Calculated properties

PBE0-D3(BJ) on r2SCAN+rVV10 geometries predicts that the reaction Si-C + H2 → Si-H + H-C of one molecule with one Si-C bond in hydrogenated a-SiCN containing 21 atom % H (Si$_{46}$N$_{32}$C$_{26}$H$_{28}$ supercell) (for a representative 1.96 Å bond between the Si under attack (bound to 3 N, 1 C) and the leaving-group C (bound to 4 Si, at 111°, 122° and 127° to the bond)) (remark: the glass is a bond-switching model; this glass's gap and easiest reactions may be those of defects) has a calculated E$_g$ (Γ point, unreacted cell without the molecule) of 4.64 eV, a calculated E$_g$ (supercell, Γ, pre-reaction complex) of 4.64 eV, a calculated Γ-point band gap of the cell at the transition state of 4.62 eV and a calculated Γ–Γ gap of the periodic cell in the product configuration of 4.62 eV.